Computed values

crystal	case	method	remark	equilibrium charge state for E_F = E_VBM of 4H-SiC [e]	lowest-formation-energy charge state at the 4H-SiC conduction band minimum [e]
interstitial O near SiO2 on the (0001) and (000-1) faces of 4H-SiC	0.6 Å into the amorphous SiO2 from interface 2, the C face, (000-1), of 4H-SiC against SiO2, bonded to 1 C + 2 Si at charge +2, bonded to 2 Si at charge -2	hybrid DFT (HSE06)	one site in one model; shallow levels aren't counted	0.00	-2